DFT results

bare (110) face of molybdenum, reaction MoOCl4 → MoOCl3* + Cl* at a full inhibitor layer of butanethiol (bound by BuSH → C4H9S* + ½ H2; 5.9 per nm²), less one molecule per cell,, 1.54 nm² supercell
functional: optB88-vdW//r2SCAN+rVV10
remark: not checked against measurements; the inhibitors move aside, over an unknown barrier
reaction energy from the separated reactants to the adsorbed products: -4.48 eV

α-quartz SiO2, substitutional gold impurity at the silicon site (AuSi), total magnetization (μB): 2 for q = +1, 1 for q = 0
functional: r²SCAN
remark: one vibration describes it poorly; such values missed their lab check
effective phonon energy at charge +1, +1/0 configuration coordinate: 15 meV
Huang–Rhys factor in charge state 0, starting from the geometry of charge state +1: 22
effective phonon energy at charge 0, +1/0 configuration coordinate: 19 meV

a 5-atom Ni cluster on Cu(100), lowest flat-lying form
functional: r2SCAN+rVV10
shortest intracluster Ni–Ni distance: 2.31 Å
shortest distance to a surface Cu atom: 2.34 Å
total Bader charge of the cluster: -0.14 e
Σm_Hirshfeld over the cluster atoms (spin only): 4.0 μB
cluster–substrate binding energy excluding the relaxation of the detached cluster (positive = bound): 11.31 eV

gas-phase dissociative electron attachment e⁻ + AuCl(CNMe) → Au(CNMe)⁻ (as loosely held pieces) + Cl, CNMe: methyl isocyanide
functional: CCSD(T)//ωB97X-D3(BJ)
remark: not checked against measurements
thermochemical onset at 0 K: 2.85 eV